Computed values

According to HSEsol, KCdP (P-6m2) has a calculated band gap of 0.8 eV.

According to r2SCAN, CsPdMoF6 (cesium palladium molybdenum fluoride) (Imma, No. 74) has a formation energy of -2.4 eV/atom.

According to r2SCAN, LiVO2F2 (P2_1/m, No. 11) has a formation energy of -2.8 eV/atom.

According to HSE06, PbAuCl2F (Cmme, No. 67) has a magnetic moment of 0.0 μB/atom.